Computed values

hydrogen interstitial in melt-quenched amorphous InGaZnO4 (3 K/ps), 168-atom sample no. 6, Fermi level at the conduction band minimum, against ½H2 by HSE06 hybrid DFT (remark: a learned potential made the glass; the activation energy is too high, to judge by measurements) -> combined formation (lowest) and long-range migration energy, E_f + Eb, in the +1 charge state 0.37 eV
O vacancy in amorphous Ga–Zn–O with a cation ratio Ga:Zn of 1:5, 150-atom sample no. 4, Fermi level at the conduction band minimum, against ½O2 by HISS (remark: a learned potential made the glass; not checked against measurements; the highest saddle's energy is only estimated) -> combined formation (lowest) and long-range migration energy, E_f + Eb, in the +2 charge state 5.74 eV